Computed values

compound, system, method, remark, result
the reaction SiH(CH3)2* → SiHCH3* + CH3* on Ni(111), -, harmonic transition-state theory on rev-vdW-DF2, this method missed its lab check on barriers, "log10 of the forward rate constant in s⁻¹ (200 °C) 6.1; log10 of the forward rate constant in s⁻¹ (300 °C) 7.2; log10 of the forward rate constant in s⁻¹ (400 °C) 7.9; log10 of the backward rate constant in s⁻¹ (300 °C, per site at unit coverages) 6.9"
reaction RhO(MeCp)* → RhO* + (MeCp)* on Rh(211), -, harmonic transition-state theory on r2SCAN+rVV10//rev-vdW-DF2, the same calculation in rev-vdW-DF2 missed its lab check on barriers; the slab's lower magnetic state isn't used, "log10 of the forward rate constant in s⁻¹ (200 °C) 4.6; log10 of the forward rate constant in s⁻¹ (300 °C) 6.0; log10 of the forward rate constant in s⁻¹ (400 °C) 6.9; log10 of the backward rate constant in s⁻¹ (300 °C, per site at unit coverages) 1.9"
"surface reaction CH2CCCCH2(a) → CH2CC(a) + CH2C(a) on (Sc,Si)-terminated ScSi(010) in the c < a < b axis convention", -, harmonic transition-state theory on RPBE//rev-vdW-DF2, -, "log10 of the forward rate constant in s⁻¹ (200 °C) -2.1; log10 of the forward rate constant in s⁻¹ (300 °C) 0.5; log10 of the forward rate constant in s⁻¹ (400 °C) 2.3; log10 of the backward rate constant in s⁻¹ (300 °C, per site at unit coverages) 3.0; log10 of the reaction probability per collision from the gas (300 °C) 0.0"
the reaction H2* → 2 H* on Mo(321), -, harmonic transition-state theory on optB88-vdW//rev-vdW-DF2, the same calculation in rev-vdW-DF2 missed its lab check on barriers; it probably has a faster way to split, "log10 of the forward rate constant in s⁻¹ (200 °C) 13.0; log10 of the forward rate constant in s⁻¹ (300 °C) 13.1; log10 of the forward rate constant in s⁻¹ (400 °C) 13.1; log10 of the backward rate constant in s⁻¹ (300 °C, per site at unit coverages) 3.6; log10 of the reaction probability per collision from the gas (300 °C) 0.0"
reaction P2* → 2 P* on Al-terminated θ-CuAl2(001), -, harmonic transition-state theory on rev-vdW-DF2, this method missed its lab check on barriers; the surface itself rearranges, log10 of the forward rate constant in s⁻¹ (200 °C) 11.2; log10 of the forward rate constant in s⁻¹ (300 °C) 11.5; log10 of the forward rate constant in s⁻¹ (400 °C) 11.6
C–O cleavage step CO(a) → C(a) + O(a) on the Ru(0001) facet precovered by CO at a surface density of 9.8 per nm², in-plane cell area 1.02 nm², harmonic transition-state theory on r2SCAN+rVV10//rev-vdW-DF2, the same calculation in rev-vdW-DF2 missed its lab check on clean surfaces' barriers, "log10 of the forward rate constant in s⁻¹ (200 °C) -13.6; log10 of the forward rate constant in s⁻¹ (300 °C) -9.1; log10 of the forward rate constant in s⁻¹ (400 °C) -5.9; log10 of the backward rate constant in s⁻¹ (300 °C, per site at unit coverages) -5.0; log10 of the reaction probability per collision from the gas (300 °C, if the layer doesn't block it) -9.4"
breakdown of Ni(CO)2 already adsorbed on Ni/Si-terminated NiSi(111) into Ni(CO)* and CO*, -, harmonic transition-state theory on RPBE//rev-vdW-DF2, no saddle was found on the path, "log10 of the forward rate constant in s⁻¹ (200 °C) 10.1; log10 of the forward rate constant in s⁻¹ (300 °C) 10.6; log10 of the forward rate constant in s⁻¹ (400 °C) 11.0; log10 of the backward rate constant in s⁻¹ (300 °C, per site at unit coverages) 7.4"
reaction TaCl* → Ta* + Cl* on N-terminated ε-TaN(10-11), -, harmonic transition-state theory on r2SCAN+rVV10//rev-vdW-DF2, the same calculation in rev-vdW-DF2 missed its lab check on barriers, "log10 of the forward rate constant in s⁻¹ (200 °C) 3.9; log10 of the forward rate constant in s⁻¹ (300 °C) 5.3; log10 of the forward rate constant in s⁻¹ (400 °C) 6.4; log10 of the backward rate constant in s⁻¹ (300 °C, per site at unit coverages) 10.5"
Al(CH3)3F(ads) → Al(CH3)3(ads) + F(ads) on the W(110) surface, -, harmonic transition-state theory on rev-vdW-DF2, "this method missed its lab check on barriers; a pose with a barely broken bond is lower; only an estimate, as no saddle converged", log10 of the forward rate constant in s⁻¹ (200 °C) 13.0; log10 of the forward rate constant in s⁻¹ (300 °C) 13.0; log10 of the forward rate constant in s⁻¹ (400 °C) 13.0
the reaction IrF* → Ir* + F* on Ir(211) precovered with 5.5 F per nm², 1.09 nm² cell, harmonic transition-state theory on r2SCAN+rVV10//rev-vdW-DF2, "the same calculation in rev-vdW-DF2 missed its lab check on clean surfaces' barriers; the barrier may be too high, as the path starts above the reactants' lowest state; may be too fast, as any rise to the separated fragments isn't counted", log10 of the forward rate constant in s⁻¹ (200 °C) -0.7; log10 of the forward rate constant in s⁻¹ (300 °C) 1.5; log10 of the forward rate constant in s⁻¹ (400 °C) 3.1
*SiF2N(CH3)2 → *SiFN(CH3)2 + *F on NbSi2(10-12) (Si-terminated), -, harmonic transition-state theory on RPBE//rev-vdW-DF2, -, "log10 of the forward rate constant in s⁻¹ (200 °C) 0.6; log10 of the forward rate constant in s⁻¹ (300 °C) 2.7; log10 of the forward rate constant in s⁻¹ (400 °C) 4.2; log10 of the backward rate constant in s⁻¹ (300 °C, per site at unit coverages) 7.9"
*SiCl3 → *SiCl2 + *Cl on Mo5Si3(110) (Si-terminated), -, harmonic transition-state theory on r2SCAN+rVV10//rev-vdW-DF2, the same calculation in rev-vdW-DF2 missed its lab check on barriers, "log10 of the forward rate constant in s⁻¹ (200 °C) 9.4; log10 of the forward rate constant in s⁻¹ (300 °C) 10.0; log10 of the forward rate constant in s⁻¹ (400 °C) 10.5; log10 of the backward rate constant in s⁻¹ (300 °C, per site at unit coverages) 2.3"
SiBr4(ads) → SiBr3(ads) + Br(ads) on Si-terminated C54-phase TiSi2(111), -, harmonic transition-state theory on rev-vdW-DF2, this method missed its lab check on barriers, "log10 of the forward rate constant in s⁻¹ (200 °C) 9.1; log10 of the forward rate constant in s⁻¹ (300 °C) 9.7; log10 of the forward rate constant in s⁻¹ (400 °C) 10.2; log10 of the backward rate constant in s⁻¹ (300 °C, per site at unit coverages) -0.4; log10 of the reaction probability per collision from the gas (300 °C) -3.1"
reaction cyclo[CH(SiH3)CHCHCHCH]* → cyclo[CH(SiH2)CHCHCHCH]* + H* on Si-terminated Mo3Si(110), -, harmonic transition-state theory on r2SCAN+rVV10//rev-vdW-DF2, the same calculation in rev-vdW-DF2 missed its lab check on barriers, log10 of the forward rate constant in s⁻¹ (200 °C) 11.2; log10 of the forward rate constant in s⁻¹ (300 °C) 11.6; log10 of the forward rate constant in s⁻¹ (400 °C) 11.9; log10 of the reaction probability per collision from the gas (300 °C) 0.0
NH3(ads) → NH2(ads) + H(ads) on the Cu(111) surface, -, harmonic transition-state theory on rev-vdW-DF2, this method missed its lab check on barriers, "log10 of the forward rate constant in s⁻¹ (200 °C) -2.7; log10 of the forward rate constant in s⁻¹ (300 °C) -0.1; log10 of the forward rate constant in s⁻¹ (400 °C) 1.8; log10 of the backward rate constant in s⁻¹ (300 °C, per site at unit coverages) 4.8; log10 of the reaction probability per collision from the gas (300 °C) -9.8"
reaction Ti(N(CH3)2)2(NH3)(Cp)* → Ti(N(CH3)2)2(NH2)(Cp)* + H* on N/Ti-terminated TiN(100), -, harmonic transition-state theory on optB88-vdW//rev-vdW-DF2, "the same calculation in rev-vdW-DF2 missed its lab check on barriers; the barrier may be too low, as DFT didn't follow the whole path", "log10 of the forward rate constant in s⁻¹ (200 °C) 3.5; log10 of the forward rate constant in s⁻¹ (300 °C) 5.0; log10 of the forward rate constant in s⁻¹ (400 °C) 6.0; log10 of the backward rate constant in s⁻¹ (300 °C, per site at unit coverages) 0.3"
(CH3)3CNH2(ads) → (CH3)3CNH(ads) + H(ads) on Si-terminated tetragonal WSi2(112), -, harmonic transition-state theory on optB88-vdW//rev-vdW-DF2, the same calculation in rev-vdW-DF2 missed its lab check on barriers, "log10 of the forward rate constant in s⁻¹ (200 °C) 4.4; log10 of the forward rate constant in s⁻¹ (300 °C) 5.9; log10 of the forward rate constant in s⁻¹ (400 °C) 7.0; log10 of the backward rate constant in s⁻¹ (300 °C, per site at unit coverages) -0.4; log10 of the reaction probability per collision from the gas (300 °C) -0.1"
"reaction SiCl2F2(a) → SiCl2F(a) + F(a) on δ-Ni2Si(100), Ni termination, b < a < c axis convention", -, harmonic transition-state theory on RPBE//rev-vdW-DF2, "the path may rise further; only an estimate, as no saddle converged; further bonds break past the saddle; the reactant is unbound in this method, so this means little", log10 of the forward rate constant in s⁻¹ (200 °C) 10.1; log10 of the forward rate constant in s⁻¹ (300 °C) 10.4; log10 of the forward rate constant in s⁻¹ (400 °C) 10.6
reaction C6H6* → cyclo[CCHCHCHCHCH]* + H* on Si-terminated TiSi(210) (axes b < c < a), -, harmonic transition-state theory on optB88-vdW//rev-vdW-DF2, the same calculation in rev-vdW-DF2 missed its lab check on barriers, "log10 of the forward rate constant in s⁻¹ (200 °C) 1.4; log10 of the forward rate constant in s⁻¹ (300 °C) 3.4; log10 of the forward rate constant in s⁻¹ (400 °C) 4.8; log10 of the backward rate constant in s⁻¹ (300 °C, per site at unit coverages) 5.4; log10 of the reaction probability per collision from the gas (300 °C) -5.9"
the reaction CH3CO* → CH3* + CO* on Co(0001), -, harmonic transition-state theory on RPBE//rev-vdW-DF2, -, "log10 of the forward rate constant in s⁻¹ (200 °C) 5.6; log10 of the forward rate constant in s⁻¹ (300 °C) 7.1; log10 of the forward rate constant in s⁻¹ (400 °C) 8.1; log10 of the backward rate constant in s⁻¹ (300 °C, per site at unit coverages) 0.9"
*CH3CH(CH3)NCHC → *CH3C(CH3)NCHC + *H on NiSi2(111) (Si-terminated), -, harmonic transition-state theory on rev-vdW-DF2, this method missed its lab check on barriers, "log10 of the forward rate constant in s⁻¹ (200 °C) 0.4; log10 of the forward rate constant in s⁻¹ (300 °C) 2.5; log10 of the forward rate constant in s⁻¹ (400 °C) 4.1; log10 of the backward rate constant in s⁻¹ (300 °C, per site at unit coverages) 8.4"
RhCl(CO)2* + AlCl2* -> Rh(CO)2* + AlCl3* on Al/Rh-terminated RhAl (110), -, harmonic transition-state theory on optB88-vdW//rev-vdW-DF2, "the same calculation in rev-vdW-DF2 missed its lab check on barriers; close to its periodic image, so may depend on the cell's size; the saddle is only one stage's, and another may be higher; DFT didn't follow the whole path", "log10 of the forward rate constant in s⁻¹ (200 °C, per site at unit coverages) 13.0; log10 of the forward rate constant in s⁻¹ (300 °C, per site at unit coverages) 12.8; log10 of the forward rate constant in s⁻¹ (400 °C, per site at unit coverages) 12.6; log10 of the backward rate constant in s⁻¹ (300 °C, per site at unit coverages) 7.4"
reaction CH3C(CH2)CH2* → tmm* + H* on Si-terminated tetragonal MoSi2(112), tmm: trimethylenemethane, harmonic transition-state theory on rev-vdW-DF2, this method missed its lab check on barriers, "log10 of the forward rate constant in s⁻¹ (200 °C) 4.4; log10 of the forward rate constant in s⁻¹ (300 °C) 5.9; log10 of the forward rate constant in s⁻¹ (400 °C) 7.0; log10 of the backward rate constant in s⁻¹ (300 °C, per site at unit coverages) 3.2"
CH2NH dissociation into CH2 and NH on the Si-terminated (011) surface of IrSi (lattice axes b < a < c), -, harmonic transition-state theory on rev-vdW-DF2, this method missed its lab check on barriers, "log10 of the forward rate constant in s⁻¹ (200 °C) -3.2; log10 of the forward rate constant in s⁻¹ (300 °C) -0.2; log10 of the forward rate constant in s⁻¹ (400 °C) 1.9; log10 of the backward rate constant in s⁻¹ (300 °C, per site at unit coverages) 3.4; log10 of the reaction probability per collision from the gas (300 °C) -4.1"
reaction SiHI* → SiI* + H* on Ru/Si-terminated CsCl-type RuSi(110), -, harmonic transition-state theory on r2SCAN+rVV10//rev-vdW-DF2, the same calculation in rev-vdW-DF2 missed its lab check on barriers, "log10 of the forward rate constant in s⁻¹ (200 °C) 10.3; log10 of the forward rate constant in s⁻¹ (300 °C) 10.9; log10 of the forward rate constant in s⁻¹ (400 °C) 11.2; log10 of the backward rate constant in s⁻¹ (300 °C, per site at unit coverages) 10.1"
"decomposition CH3NH2* → CH2NH2* + H* over MnP-structured RhSi (011), Si termination, axes b < a < c", -, harmonic transition-state theory on optB88-vdW//rev-vdW-DF2, the same calculation in rev-vdW-DF2 missed its lab check on barriers, "log10 of the forward rate constant in s⁻¹ (200 °C) -3.1; log10 of the forward rate constant in s⁻¹ (300 °C) -0.5; log10 of the forward rate constant in s⁻¹ (400 °C) 1.4; log10 of the backward rate constant in s⁻¹ (300 °C, per site at unit coverages) 4.0; log10 of the reaction probability per collision from the gas (300 °C) -5.2"
formation of cyclo[CH2CH2CH2CHCH]* and H* from cyclo[CH2CH2CH2CH2CH]* on the Si termination of PtSi(011) (lattice constants b < a < c), -, harmonic transition-state theory on RPBE//rev-vdW-DF2, -, "log10 of the forward rate constant in s⁻¹ (200 °C) 1.7; log10 of the forward rate constant in s⁻¹ (300 °C) 3.7; log10 of the forward rate constant in s⁻¹ (400 °C) 5.1; log10 of the backward rate constant in s⁻¹ (300 °C, per site at unit coverages) 1.6"
C2H2* dissociation to 2 CH* on the Hf/N termination of HfN(100), -, harmonic transition-state theory on rev-vdW-DF2, this method missed its lab check on barriers; the program warned about an electronic state, "log10 of the forward rate constant in s⁻¹ (200 °C) -13.6; log10 of the forward rate constant in s⁻¹ (300 °C) -9.0; log10 of the forward rate constant in s⁻¹ (400 °C) -5.8; log10 of the backward rate constant in s⁻¹ (300 °C, per site at unit coverages) 4.2; log10 of the reaction probability per collision from the gas (300 °C) -9.9"